* 4H-silicon carbide, Ru atom occupying a Si lattice site (Ru_{Si}), 4H polytype, hexagonal (h) Si site, neutral, 1e20 defects/cm³, averaged over directions: PBEsol (partly with r2SCAN force constants) + T-matrix and Boltzmann transport (remark: the same calculation in r2SCAN missed its lab check; from a small supercell, whose images affect the defect strongly) lattice thermal conductivity at 300 K with a boundary scattering length of 20 nm 25.1 W/m·K, lattice thermal conductivity at 300 K with a boundary scattering length of 100 nm 53.3 W/m·K, lattice thermal conductivity at 300 K with a boundary scattering length of 1000 nm 87.0 W/m·K